First-principles data

compound, space group, functional, remark, average volume per atom [Å^3/atom]
Pb7GaSn, P312, optB86b-vdW, -, 29.3
Zr2Ag3, I4/mmm, EAM (force field), doubtful: it relaxed to a cell whose proportions differ from the given one's by over 8%, 19.8